Calculated properties

We ran DFT (PBE) on Pt2Li (Fd-3m, #227) and found that its bulk modulus is 137 GPa.

When MnAgAs (P4/nmm, #129) is calculated with PET-OMat-S (machine-learned potential), the average volume per atom is 17.5 Å³/atom.